DFT results

HSE06 ΔSCF on r2SCAN geometries predicts that an O atom (neighbours Ga at 1.82 Å (which has 4 O), Zn at 1.92 Å (4 O), Zn at 2.01 Å (4 O); 3.04 Å from the defect) at an O vacancy holding two H (charge 0; as two H on metals; the missing O was bonded to 1 Ga and 3 Zn; nearest metals Zn at 1.7 Å, Zn at 1.9 Å, Zn at 2.5 Å, Ga at 3.1 Å and In at 3.4 Å) in a-InGaZnO4 (remark: not checked against measurements; a learned potential made the glass) has an O 1s XPS binding energy shift vs. the mean over O atoms in the defect-free film of -0.45 eV.